We ran RPBE on rescaled r2SCAN geometries on a free-standing 0.17 nm thick (010) film of PdSi (Pnma) (1 atomic layer, 300 K, current along [100]) (remark: not checked against measurements; as cut, the layer is separate chains rather than a bonded sheet; partly reconstructed from the ideal cut) and found that its ballistic-limit G/W (chemical potential shift Δμ = -0.2 eV) is 2.46 G₀/nm, its ballistic-limit G/W (chemical potential shift Δμ = -0.1 eV) is 2.10 G₀/nm, its ballistic-limit G/W (chemical potential shift Δμ = +0.1 eV) is 1.15 G₀/nm and its ballistic-limit G/W (chemical potential shift Δμ = +0.2 eV) is 1.19 G₀/nm.
When an unsupported 1.85-nm-thick nanosheet with (111) faces, made of AlSc (Pm-3m) (19-atomic-layer slab, Al termination on both surfaces, 300 K, current ∥ [1-21]) is calculated with PBEsol on rescaled r2SCAN geometries (remark: not checked against measurements), the width-normalised Sharvin conductance G_Sh/W is 5.66 G₀/nm, the ballistic electrical conductance divided by cross-section area is 0.239 ×10¹⁵ S/m², the bulk-normalized ballistic conductance per area is 0.633 and the electrical conductivity normalized to the bulk value for the same constant relaxation time is 0.337.
When a free-standing 2.38 nm thick (0001) film of Co (P63/mmc) (12 atomic layers, 300 K, current along [1-100]) is calculated with RPBE on rescaled PBEsol geometries (remark: not checked against measurements), the width-normalised Sharvin conductance G_Sh/W is 33.2 G₀/nm, the ballistic electrical conductance divided by cross-section area is 1.06 ×10¹⁵ S/m², the bulk-normalized ballistic conductance per area is 1.02, the electrical conductivity normalized to the bulk value for the same constant relaxation time is 1.03 and the relative contribution of the majority spin channel to the total ballistic conductance is 44 %.
When an unsupported 2.99-nm-thick nanosheet with (111) faces, made of hafnium(III) nitride (Fm-3m) (23-atomic-layer slab, Hf termination on both surfaces, 300 K, current ∥ [10-1]) is calculated with PBEsol + non-self-consistent spin-orbit coupling on rescaled r2SCAN geometries (remark: not checked against measurements; a slightly lower magnetic state may exist), the width-normalised Sharvin conductance G_Sh/W is 26.3 G₀/nm, the ballistic electrical conductance divided by cross-section area is 0.685 ×10¹⁵ S/m², the bulk-normalized ballistic conductance per area is 0.598 and the electrical conductivity normalized to the bulk value for the same constant relaxation time is 0.323.
When a free-standing 4.94 nm thick (110) film of W (Im-3m) (22 atomic layers, 300 K, current along [1-1-1]) is calculated with PBEsol on rescaled r2SCAN geometries (remark: not checked against measurements), the ballistic-limit G/W (chemical potential shift Δμ = -0.2 eV) is 56.9 G₀/nm, the ballistic-limit G/W (chemical potential shift Δμ = -0.1 eV) is 58.4 G₀/nm, the ballistic-limit G/W (chemical potential shift Δμ = +0.1 eV) is 67.9 G₀/nm and the ballistic-limit G/W (chemical potential shift Δμ = +0.2 eV) is 74.2 G₀/nm.
When a free-standing 0.84 nm thick (10-10) film of MoP (P-6m2) (6 atomic layers, unlike faces with the top one P-terminated, with 9.7 O atoms/nm² adsorbed in an ordered layer on the top face, 300 K, current along [0001]) is calculated with PBEsol + non-self-consistent spin-orbit coupling on rescaled r2SCAN geometries (remark: not checked against measurements), the width-normalised Sharvin conductance G_Sh/W is 4.38 G₀/nm, the ballistic electrical conductance divided by cross-section area is 0.406 ×10¹⁵ S/m², the bulk-normalized ballistic conductance per area is 0.536, the electrical conductivity normalized to the bulk value for the same constant relaxation time is 0.249 and the ballistic conductance normalized to the clean-film value in the same crystallographic direction is 0.506.
We ran PBEsol + non-self-consistent spin-orbit coupling on rescaled r2SCAN geometries on an unsupported 0.71-nm-thick nanosheet with (111) faces, made of gold (Fm-3m) (3 atomic layers thick, top surface covered by an ordered hydrogen overlayer at 6.8 atoms nm⁻², T = 300 K, current ∥ [1-21]) (remark: not checked against measurements) and found that its ballistic-limit G/W (chemical potential shift Δμ = -0.2 eV) is 6.77 G₀/nm, its ballistic-limit G/W (chemical potential shift Δμ = -0.1 eV) is 7.06 G₀/nm, its ballistic-limit G/W (chemical potential shift Δμ = +0.1 eV) is 6.34 G₀/nm and its ballistic-limit G/W (chemical potential shift Δμ = +0.2 eV) is 6.20 G₀/nm.
We ran RPBE on rescaled r2SCAN geometries on an unsupported 0.8-nm-thick nanosheet with (100) faces, made of copper dialuminide (I4/mcm) (8-layer slab, Al-terminated on both sides, outermost Al–Al interlayer spacing 1.09 Å before relaxation, ordered N adlayer on the top surface at 3.5 atoms/nm², transport along [001] at 300 K) (remark: not checked against measurements; partly reconstructed from the ideal cut) and found that its ballistic-limit G/W (chemical potential shift Δμ = -0.2 eV) is 4.92 G₀/nm, its ballistic-limit G/W (chemical potential shift Δμ = -0.1 eV) is 5.37 G₀/nm, its ballistic-limit G/W (chemical potential shift Δμ = +0.1 eV) is 4.75 G₀/nm and its ballistic-limit G/W (chemical potential shift Δμ = +0.2 eV) is 4.57 G₀/nm.
When an unsupported 1.28-nm-thick nanosheet with (0001) faces, made of tungsten monocarbide (P-6m2) (9 atomic layers, W-terminated on both sides, ordered H adlayer of 6.8 atoms/nm² on the top surface, T = 300 K, transport along [11-20]) is calculated with PBEsol on rescaled r2SCAN geometries (remark: not checked against measurements), the width-normalised Sharvin conductance G_Sh/W is 6.97 G₀/nm, the ballistic electrical conductance divided by cross-section area is 0.425 ×10¹⁵ S/m², the bulk-normalized ballistic conductance per area is 1.40, the electrical conductivity normalized to the bulk value for the same constant relaxation time is 1.16 and the ballistic conductance normalized to the clean-film value in the same crystallographic direction is 0.998.
When an unsupported 0.42-nm-thick nanosheet with (110) faces, made of osmium monosilicide (Pm-3m) (2-monolayer film, J ∥ [001], 300 K) is calculated with PBEsol + non-self-consistent spin-orbit coupling on rescaled r2SCAN geometries (remark: not checked against measurements), the width-normalised Sharvin conductance G_Sh/W is 4.32 G₀/nm, the ballistic electrical conductance divided by cross-section area is 0.805 ×10¹⁵ S/m², the bulk-normalized ballistic conductance per area is 2.27 and the electrical conductivity normalized to the bulk value for the same constant relaxation time is 0.908.
When an unsupported 0.43-nm-thick nanosheet with (111) faces, made of AlOs (Pm-3m) (5-atomic-layer slab, Al termination on both surfaces, 300 K, current ∥ [1-21]) is calculated with RPBE on rescaled r2SCAN geometries (remark: not checked against measurements; functionals differ widely on its moments), the ballistic-limit G/W (chemical potential shift Δμ = -0.2 eV) is 6.19 G₀/nm, the ballistic-limit G/W (chemical potential shift Δμ = -0.1 eV) is 6.29 G₀/nm, the ballistic-limit G/W (chemical potential shift Δμ = +0.1 eV) is 5.23 G₀/nm and the ballistic-limit G/W (chemical potential shift Δμ = +0.2 eV) is 4.73 G₀/nm.
When an unsupported 0.65-nm-thick nanosheet with (0001) faces, made of osmium (P63/mmc) (3 atomic layers thick, top surface covered by an ordered chlorine overlayer at 7.7 atoms nm⁻², T = 300 K, current ∥ [1-100]) is calculated with PBEsol + non-self-consistent spin-orbit coupling on rescaled r2SCAN geometries (remark: not checked against measurements; the adsorbed atoms are so close that they probably repel and overlap), the ballistic-limit G/W (chemical potential shift Δμ = -0.2 eV) is 10.5 G₀/nm, the ballistic-limit G/W (chemical potential shift Δμ = -0.1 eV) is 10.0 G₀/nm, the ballistic-limit G/W (chemical potential shift Δμ = +0.1 eV) is 9.85 G₀/nm and the ballistic-limit G/W (chemical potential shift Δμ = +0.2 eV) is 9.87 G₀/nm.